Calculated properties

r2SCAN+rVV10 gives a silicon monotelluride(010) slab (Cmc2<sub>1</sub>, orthorhombic) a depth of the conduction band minimum below the vacuum level in semilocal DFT of 3.75 eV and an ionization potential (semilocal DFT) of 4.54 eV.

r2SCAN+rVV10 gives a ZnCdMg<sub>2</sub>O<sub>4</sub>(110) slab (I-42m, tetragonal) a depth of the conduction band minimum below the vacuum level in semilocal DFT of 4.07 eV and an ionization potential (semilocal DFT) of 5.94 eV.

r2SCAN+rVV10 gives the (100) surface of Na6SrBr8 (Fm-3m) (remark: from the mean of two faces 0.3 eV apart) a depth of the conduction band minimum below the vacuum level in semilocal DFT of 1.71 eV and an ionization potential (semilocal DFT) of 6.70 eV.

r2SCAN+rVV10 predicts that a ThLi<sub>2</sub>Te<sub>3</sub>(001) slab (C2/m, monoclinic) has a depth of the conduction band minimum below the vacuum level in semilocal DFT of 3.10 eV and an ionization potential (semilocal DFT) of 4.75 eV.

r2SCAN+rVV10 predicts that a tin sesquioxide(0001) slab (R-3, rhombohedral) has a depth of the conduction band minimum below the vacuum level in semilocal DFT of 2.68 eV and an ionization potential (semilocal DFT) of 5.37 eV.

r2SCAN+rVV10 gives a Mg<sub>2</sub>TeSe(11-20) slab (R3m, rhombohedral) a depth of the conduction band minimum below the vacuum level in semilocal DFT of 3.36 eV and an ionization potential (semilocal DFT) of 5.82 eV.

r2SCAN+rVV10 predicts that a molybdenum sulfide selenide(0001) slab (P-3m1, trigonal) (remark: about 0.7 eV less on a face of like energy) has a depth of the conduction band minimum below the vacuum level in semilocal DFT of 4.74 eV and an ionization potential (semilocal DFT) of 5.59 eV.

r2SCAN+rVV10 predicts that the (001) surface of K2WO4 (C2/m) (remark: about 2.0 eV less on a face of like energy) has a depth of the conduction band minimum below the vacuum level in semilocal DFT of 1.80 eV and an ionization potential (semilocal DFT) of 7.00 eV.

r2SCAN predicts that a HgCu<sub>2</sub>SiSe<sub>3</sub>S(110) slab (Cm, monoclinic) (remark: about 0.3 eV more on a face of like energy; a learned potential puts a cut that couldn't be used 0.11 J/m² lower) has a depth of the conduction band minimum below the vacuum level in semilocal DFT of 4.49 eV and an ionization potential (semilocal DFT) of 4.86 eV.

r2SCAN+rVV10 gives a PrCs<sub>2</sub>F<sub>5</sub>(101) slab (Pnma, orthorhombic) (remark: 4f levels left out) a depth of the conduction band minimum below the vacuum level in semilocal DFT of -0.24 eV and an ionization potential (semilocal DFT) of 7.08 eV.

r2SCAN+rVV10 gives a GeSi<sub>7</sub>(311) slab (P-43m, cubic) a depth of the conduction band minimum below the vacuum level in semilocal DFT of 4.41 eV and an ionization potential (semilocal DFT) of 4.95 eV.

r2SCAN+U gives a nickel tellurite(001) slab (Pnma, orthorhombic) a depth of the conduction band minimum below the vacuum level in semilocal DFT of 2.86 eV and an ionization potential (semilocal DFT) of 5.75 eV.

r2SCAN+U+rVV10 predicts that a γ-nickel orthosilicate(100) slab has a depth of the conduction band minimum below the vacuum level in semilocal DFT of 3.73 eV and an ionization potential (semilocal DFT) of 7.42 eV.

r2SCAN+rVV10 gives the (001) surface of Ga7BN8 (Cm) (remark: from the mean of two faces 0.4 eV apart) a depth of the conduction band minimum below the vacuum level in semilocal DFT of 3.47 eV and an ionization potential (semilocal DFT) of 6.01 eV.

r2SCAN+rVV10 gives an AlIn<sub>7</sub>Sb<sub>8</sub>(110) slab (F-43m, cubic) a depth of the conduction band minimum below the vacuum level in semilocal DFT of 4.15 eV and an ionization potential (semilocal DFT) of 4.73 eV.

r2SCAN+rVV10 gives a Cd<sub>2</sub>MgTe<sub>3</sub>(010) slab (Cc, monoclinic) a depth of the conduction band minimum below the vacuum level in semilocal DFT of 4.08 eV and an ionization potential (semilocal DFT) of 5.79 eV.

r2SCAN gives a barium orthovanadate(0001) slab (R-3m, rhombohedral) a depth of the conduction band minimum below the vacuum level in semilocal DFT of 0.57 eV and an ionization potential (semilocal DFT) of 4.76 eV.

r2SCAN+rVV10 gives the (001) surface of Ba3Zr2O7 (I4/mmm) a depth of the conduction band minimum below the vacuum level in semilocal DFT of 0.40 eV and an ionization potential (semilocal DFT) of 4.13 eV.

r2SCAN+rVV10 predicts that the (001) surface of alpha-PbSnF4 (P4/nmm) (remark: the crystal distorts in a learned potential) has a depth of the conduction band minimum below the vacuum level in semilocal DFT of 2.32 eV and an ionization potential (semilocal DFT) of 6.06 eV.

r2SCAN+rVV10 gives a Ca<sub>2</sub>O<sub>2</sub>F<sub>2</sub>(001) slab (C2/m, monoclinic) a depth of the conduction band minimum below the vacuum level in semilocal DFT of 1.39 eV and an ionization potential (semilocal DFT) of 5.58 eV.

r2SCAN predicts that a thortveitite-type calcium pyroarsenate(110) slab (C2/m, monoclinic) (remark: the crystal distorts in a learned potential) has a depth of the conduction band minimum below the vacuum level in semilocal DFT of 2.38 eV and an ionization potential (semilocal DFT) of 6.90 eV.

r2SCAN+rVV10 predicts that a SnHgAg<sub>2</sub>S<sub>4</sub>(010) slab (Pmn2<sub>1</sub>, orthorhombic) has a depth of the conduction band minimum below the vacuum level in semilocal DFT of 5.17 eV and an ionization potential (semilocal DFT) of 5.60 eV.

r2SCAN predicts that the (121) surface of SmInO3 (Pnma) (remark: 4f levels left out) has a depth of the conduction band minimum below the vacuum level in semilocal DFT of 3.30 eV and an ionization potential (semilocal DFT) of 6.73 eV.

r2SCAN+rVV10 gives a Suzuki-type MgLi<sub>6</sub>Cl<sub>8</sub>(100) slab a depth of the conduction band minimum below the vacuum level in semilocal DFT of 0.56 eV and an ionization potential (semilocal DFT) of 7.52 eV.